Calculated properties

When a Cl atom (in Cl3Si; bonded to Si, and to Hf of the surface) of reacted SiCl4 (split into Cl3Si (on Hf and O) and Cl (on Hf)) on pristine monoclinic HfO2(001) (adsorbate coverage of 0.95 per nm²) is calculated with HSE06 ΔSCF on r2SCAN+rVV10 geometries (remark: its lab check passed, but had no case like this; the surface is metastable, as it has a lower form; includes a rearrangement of the slab; other products may be lower), the Cl 2p3/2 binding energy (referenced to the vacuum level of the adsorbate-free surface, calibrated to one measured line) is 205.99 eV. We ran r2SCAN ΔSCF on r2SCAN+rVV10 geometries on a Cl atom (bonded to Hf, and to Zn of the surface; one of 3 alike) of intact adsorbed HfCl4 on hydroxylated wurtzite ZnO(0001) (5.6 bridging OH/nm²) (adsorbate coverage of 0.92 per nm²) (remark: its lab check passed, but had no case like this; the slab has an unscreened polarization field; the slab's own field lowers the top's lines by roughly 0.2 eV against the substrate's; a bond of the surface opens) and found that its Cl 2p3/2 binding energy (referenced to the vacuum level of the adsorbate-free surface, calibrated to one measured line) is 202.43 eV.